formula	space group	system	functional	remark	result
Ti2NbSiGe5	C2	-	rev-vdW-DF2	doubtful: it includes the strain energy of another functional's geometry	formation energy -0.4 eV per atom
SnGe2SiO8	Cmmm	-0.8% uniaxial strain along [010]	r2SCAN	-	volume 10 Å³ per atom
CrPd5Cu2	I4/mmm	on the lattice of CrNi5Cu2	MACE-MPA-0 (machine-learned potential)	-	elastic constant C44 213.1 GPa; Poisson's ratio (Hill average) 0.374; longitudinal speed of sound in a polycrystal 7.226 km/s; transverse speed of sound in a polycrystal 3.244 km/s; elastic Debye temperature 485.4 K
Co$_4$Ni$_3$Pd$_2$Pt	P4mm	-	HSE06	-	calculated band gap 0.0 eV
Al$_3$CoCu$_2$LiScTa	Pm	-	PBEsol	-	volume 15 Å³ per atom
GeHf$_2$O$_8$Si	P$\bar{4}$m2	-	mBJ	-	hole mass (harmonic mean over directions) 3.123 m_e
CdGeSe$_4$Sn$_2$	Pm	-	r2SCAN0	-	calculated smallest direct gap 0.229 eV
C$_{20}$H$_{28}$Br$_2$O$_4$	P2$_1$/c	-	rVV10	-	formation energy -0.3 eV per atom
Ni$_7$Rh	Fm$\bar{3}$m	-	PBEsol	-	net magnetic moment 0.7 μB per atom
Fe$_4$Pd$_3$Rh	P4/mmm	-	HISS	-	density of states within about 0.2 eV of the Fermi level 0.259 states/eV per atom; spin polarisation near the Fermi level -32.95 %; largest spin moment on one atom 3.636 μB
C$_2$H$_6$Cl$_2$SO	P2$_1$	pressure: 2 GPa	r2SCAN+D4	-	calculated smallest direct gap 2.804 eV
CaPtN	P42/mmc	on the lattice of BaPtN	r2SCAN	-	elastic constant C33 55.85 GPa; elastic constant C44 6.17 GPa; Poisson's ratio (Hill average) 0.326